Formula	Case	Method	Remark	Result
amorphous In-Ga-Zn-O (In:Ga:Zn = 1:2:1)	Ga atom (bonded to 4 O; 3.97 Å from the defect) at interstitial H (charge -1; as H on metal; nearest metals Ga at 1.7 Å, In at 2.1 Å, Zn at 3.5 Å, Ga at 3.6 Å and Ga at 3.8 Å)	LAK on r2SCAN geometries	such values missed their lab check; a learned potential made the glass; usually not the lowest form at this charge; includes a lasting rearrangement of the glass	⁷¹Ga quadrupolar coupling constant C_Q -11.3 MHz
amorphous In-Ga-Zn-O (In:Ga:Zn = 1:4:1)	Ga atom (bonded to 4 O at 1.81 to 1.90 Å) (the higher in coupling of 2 such), defect-free, quenched sample 5	LAK on r2SCAN geometries	such values missed their lab check; a learned potential made the glass	⁷¹Ga quadrupolar coupling constant C_Q 17.2 MHz
amorphous GaZnO_x (Ga/Zn = 2/1)	Ga atom (neighbours O at 1.82, 1.86 and 1.91 Å; H at 1.61 Å; nearest metal Ga at 3.06 Å; 1.61 Å from the defect) at an O vacancy with one H 3.6 Å away (charge -1; as H on metal; the missing O was bonded to 2 Ga and 1 Zn; the metals nearest to the vacant site are Ga at 1.5 Å, Ga at 1.6 Å, Zn at 2.1 Å, Ga at 3.2 Å and Ga at 3.2 Å)	DFT (r2SCAN)	such values missed their lab check; a learned potential made the glass; metals trap two of the electrons; includes a lasting rearrangement of the glass	⁷¹Ga quadrupolar coupling constant C_Q -13.0 MHz; electric field gradient asymmetry parameter 0.50
amorphous InGaO_x (In/Ga = 2/1)	Ga atom (neighbours O at 1.83, 1.86, 1.87 and 1.89 Å; nearest metal Ga at 3.07 Å; 1.77 Å from the defect) at an O vacancy (charge +2; the missing O was bonded to 3 In and 1 Ga; nearest metals Ga at 1.8 Å, In at 2.1 Å, In at 2.1 Å, In at 2.6 Å and Ga at 3.8 Å)	HSE06 on r2SCAN geometries	such values missed their lab check; a learned potential made the glass; includes a lasting rearrangement of the glass	⁷¹Ga quadrupolar coupling constant C_Q -18.3 MHz; electric field gradient asymmetry parameter 0.79
amorphous InGaO_x (In/Ga = 1/5)	Ga atom (bonded to 4 O at 1.85 to 1.91 Å), defect-free, quenched sample 5	r2SCAN with semicore states	such values missed their lab check; a learned potential made the glass	⁷¹Ga quadrupolar coupling constant C_Q 20.8 MHz
amorphous GaZnO_x (Ga/Zn = 1/1)	Ga atom (bonded to 4 O; 3.67 Å from the defect) at interstitial H (charge +1; as a hydroxyl; nearest metals Zn at 2.2 Å, Ga at 2.3 Å, Zn at 2.4 Å, Zn at 2.6 Å and Ga at 2.6 Å)	DFT (r2SCAN)	such values missed their lab check; a learned potential made the glass; the sign means little, as η is near 1	⁷¹Ga quadrupolar coupling constant C_Q -12.6 MHz; electric field gradient asymmetry parameter 0.91
amorphous In-Ga-Zn-O (In:Ga:Zn = 3:2:1)	Ga atom (bonded to 4 O at 1.80 to 1.91 Å), defect-free, quenched sample 8	r2SCAN with semicore states	such values missed their lab check; a learned potential made the glass	⁷¹Ga quadrupolar coupling constant C_Q 22.7 MHz
amorphous In-Ga-Zn-O (In:Ga:Zn = 2:3:1)	Ga atom (bonded to 5 O at 1.88 to 2.01 Å), defect-free, quenched sample 8	LAK on r2SCAN geometries	such values missed their lab check; a learned potential made the glass; the sign means little, as η is near 1	⁷¹Ga quadrupolar coupling constant C_Q 10.0 MHz